{"formula": "monoclinic arsenic telluride", "case": "Ti_{As} defect, 4i lattice site, nearest-neighbour shell of 6 Te atoms, mean separation 2.87 Å", "xc": "DD-RSH-CAM", "remark": "a charge may not be stable; a further charge may be stable; this method missed its lab check", "most positive stable charge [e]": 1, "lowest value of q among the stable charge states [e]": 0.00}
{"formula": "V_O+H complex in a-SnZnO with Sn:Zn = 2:1", "case": "mean value over the sites", "xc": "DD-PBE0", "remark": "a learned potential made the glass; not checked against measurements; in r2SCAN it would probably ionise first at some sites", "lowest elementary-step barrier for H leaving a metal to become a hydroxyl, charge +1 [eV]": 1.11}